1. hexagonal Co₃N (space group P6₃22): r2SCAN meta-GGA B0 203 GPa
2. monoclinic Nb₂PtTe₆ (space group C2/m): r²SCAN+rVV10 B0 33 GPa
3. orthorhombic MgZnS₂ (space group Pna2₁): r²SCAN+rVV10 B0 70 GPa
4. orthorhombic Ba₂MnTe₃ (space group Pnma): r²SCAN+rVV10 B0 34 GPa
5. monoclinic Ag₃NiF₆ (space group P2₁/c): r²SCAN+U B0 77 GPa
6. cubic Zr₃TiN₄ (space group Pm3̄m): r2SCAN meta-GGA B0 260 GPa
7. rhombohedral Hf₂ZrC₂ (space group R3̄m): r2SCAN meta-GGA B0 164 GPa
8. cubic SrCu₃O₄ (space group Pm3̄n): r²SCAN+U B0 153 GPa
9. triclinic InI₇ (space group P1̄): r²SCAN+rVV10 B0 12 GPa
10. orthorhombic TmPdP (space group Pnma): r²SCAN+rVV10 B0 138 GPa
11. monoclinic Tb₃Co₂Ge₄ (space group C2/m): r2SCAN meta-GGA B0 98 GPa
12. monoclinic Y₂IrO₆ (space group P2₁/c): r2SCAN meta-GGA B0 68 GPa
13. rhombohedral MgMnTe₂ (space group R3̄m): r2SCAN meta-GGA B0 53 GPa
14. In4Te3S2 (space group C2/m): r²SCAN+rVV10 B0 45 GPa
15. rhombohedral Hf₂In₄C₅ (space group R3̄m): r2SCAN meta-GGA B0 133 GPa
16. orthorhombic LiMnFeO₄ (space group Imma): r2SCAN meta-GGA B0 135 GPa
17. Gd6NiTe2 (space group P-62m): r2SCAN meta-GGA B0 57 GPa
18. monoclinic ThTa₂O₇ (space group C2/m): r²SCAN+rVV10 B0 193 GPa
19. trigonal TlCrTeO₆ (space group P3̄1c): r²SCAN+U B0 152 GPa
20. monoclinic Hf₃Zr₂Si₄ (space group P2₁/c): r2SCAN meta-GGA B0 149 GPa
21. cubic In₇GaSb₈ (space group F4̄3m): r²SCAN+rVV10 B0 47 GPa
22. defect chalcopyrite CdIn₂Te₄: r²SCAN+rVV10 B0 29 GPa
23. rhombohedral Na₃NdBr₆ (space group R3): r²SCAN+rVV10 B0 21 GPa
24. arsenopyrite-type RuSbS: r²SCAN+rVV10 B0 148 GPa